Computed values

LC-ωPBE-D3(BJ)/SMD//B3LYP-D4 run on breaking of the Zr-O bond in a cluster model of ZrO2, Zr(OH)F2-OZr(OH)3, on reaction with HF2⁻ in the aqueous phase, pathway with the entering group first bound to the metal, at 1 M etchant with 3 more explicit waters (remark: this method missed its lab check; the change with temperature is unreliable; the metal has fewer neighbors than in many solids, so may react far more easily than its film; the metal may hold too few waters; ωB97M-V's barriers on metals are below measured ones; forms with a further bridge, which can be much lower, were left out) finished: log₁₀(k_TST/s⁻¹) per bond (80 °C, [etchant] = 1 M) = 5.7
LC-ωPBE-D3(BJ)/SMD//B3LYP-D4 run on F⁻-induced Ge–O bond scission of Ge(OH)3-OH in water, explicit solvation by 3 further H2O, 1 mol dm⁻³ etchant, by an associative mechanism (remark: this method missed its lab check) finished: log₁₀(k_TST/s⁻¹) per bond (25 °C, [etchant] = 1 M) = -0.9
ωB97M-V/C-PCM//B3LYP-D4 run on aqueous cleavage of the B-O bond of B(OH)F-OSi(OH)3 (a cluster model of borosilicate glass) by F⁻ with NH4⁺, 3 additional explicit water molecules, 1 M preassociated etchant, associative pathway (remark: this method missed its lab check; the change with temperature is unreliable; rough, as its top isn't a saddle) finished: log10 of the Eyring rate constant per bond (s⁻¹) at 80 °C and 1 M preassociated etchant = 1.0
PBE0-D3(BJ)/SMD//B3LYP-D4 run on reaction of H3O⁺(aq) with the Sc2O3 model cluster Sc(OH)2(H2O)-OSc(OH)2(H2O) that hydrolyzes the Sc–O bond, 3 additional explicit water molecules, 1 M etchant, hydrolysis (remark: this method missed its lab check; the change with temperature is unreliable; the metal has fewer neighbors than in many solids, so may react far more easily than its film; the metal may hold too few waters; ωB97M-V's barriers on metals are below measured ones; forms with a further bridge, which can be much lower, were left out) finished: log₁₀(k_TST/s⁻¹) per bond (80 °C, [etchant] = 1 M) = 6.6, log₁₀(k_TST/s⁻¹) per bond (160 °C, [etchant] = 1 M) = 7.5
PBE0-D3(BJ)/SMD//B3LYP-D4 run on aqueous Si-O bond cleavage of SiF3-OAl(OH)3⁻ (Al silicate cluster model) by H3PO4, explicit solvation by 3 further H2O, 1 mol dm⁻³ etchant, by an associative mechanism (remark: this method missed its lab check; the change with temperature is unreliable; the metal has fewer neighbors than in many solids, so may react far more easily than its film; the metal may hold too few waters; forms with a further bridge, which can be much lower, were left out) finished: log₁₀(k_TST/s⁻¹) per bond (80 °C, [etchant] = 1 M) = 5.6, log₁₀(k_TST/s⁻¹) per bond (160 °C, [etchant] = 1 M) = 5.3
PBE0-D3(BJ)/SMD//B3LYP-D4 run on the aqueous cleavage of the Si-O bond of SiF3-OB(OH)2 (a cluster model of borosilicate glass) by acid hydrolysis with H3O⁺, 3 further explicit waters, etchant at 1 mol/L, associative path (remark: this method missed its lab check; the change with temperature is unreliable; probably too high, as the hydronium must stay beside the bond) finished: log₁₀(k_TST/s⁻¹) per bond (80 °C, [etchant] = 1 M) = 2.3, log₁₀(k_TST/s⁻¹) per bond (160 °C, [etchant] = 1 M) = 2.3
ωB97M-V/C-PCM//B3LYP-D4 run on the aqueous oxidation of the Ge-Ge bond of GeH2(GeH3)-GeH3 (a cluster model of germanium) by H2O2, 6 further explicit waters, etchant at 1 mol/L, one-step oxidation (remark: this method missed its lab check; the change with temperature is unreliable; ωB97M-V's barriers for Ge and SiGe are far above those from measured etch rates) finished: log₁₀(k_TST/s⁻¹) per bond (80 °C, [etchant] = 1 M) = -15.9
LC-ωPBE-D3(BJ)/SMD//B3LYP-D4 run on the aqueous cleavage of the Ge-Ge bond of Ge(GeH3)(OH)2-GeH3 (a cluster model of germanium) by OH⁻, 4 further explicit waters, etchant at 1 mol/L, associative path (remark: this method missed its lab check; the change with temperature is unreliable; ωB97M-V's barriers for Ge and SiGe are far above those from measured etch rates) finished: log₁₀(k_TST/s⁻¹) per bond (80 °C, [etchant] = 1 M) = -0.4